DFT results

r²SCAN+rVV10 shifted to the HSE06 gap predicts that PuMgCl6 (C2/m, monoclinic) has a b-axis refractive index at 589 nm of 1.83, a refractive index (589 nm, 40° from c) of 1.95 and a refractive index for 589 nm light polarised at an angle of 23° to the a-axis of 1.98.
r²SCAN+rVV10 shifted to the HSE06 gap predicts that NbAgCs2S4 (Fddd, orthorhombic) has an index of refraction along a at a wavelength of 589 nm of 2.39, a b-axis refractive index at 589 nm of 2.30 and a refractive index at 589 nm for light polarized along c of 2.25.
r²SCAN shifted to the HSE06 gap predicts that GdLi2IO6 (R-3, rhombohedral) has an index of refraction at 589 nm for light polarized perpendicular to the c-axis of 1.85 and a refractive index at 589 nm for light polarized along c of 1.89.
r²SCAN shifted to the HSE06 gap gives Bi2AgF8 (C2/m, monoclinic) a refractive index for 589 nm light polarised at an angle of 52° to the a-axis of 1.79, a refractive index (589 nm, 33° from c) of 2.04 and a refractive index at 589 nm nearly normal to the ac plane of 2.46.
r²SCAN+rVV10 shifted to the HSE06 gap gives InBi2S4I (C2/m, monoclinic) a refractive index (589 nm, 19° from c) of 3.24, a refractive index for 589 nm light polarised at an angle of 44° to the a-axis of 3.51 and a b-axis refractive index at 589 nm of 3.54.
r²SCAN+U shifted to the HSE06 gap predicts that BeMnSi2O6 (C2/c) has a refractive index for 589 nm light polarised at an angle of 13° to the a-axis of 1.66, a b-axis refractive index at 589 nm of 1.66 and a refractive index (589 nm, 11° from c) of 1.68.
r²SCAN+rVV10 shifted to the HSE06 gap gives RhCs3Br6 (C2/m, monoclinic) a refractive index for 589 nm light polarised at an angle of 9° to the a-axis of 1.91, a b-axis refractive index at 589 nm of 1.91 and an index of refraction at 589 nm almost perpendicular to the ab-plane of 1.93.
r²SCAN+rVV10 shifted to the HSE06 gap gives InBaCl3 (P21/m, monoclinic) a refractive index (589 nm, 3° from c) of 1.95, a b-axis refractive index at 589 nm of 1.97 and a refractive index at 589 nm nearly normal to the bc plane of 1.99.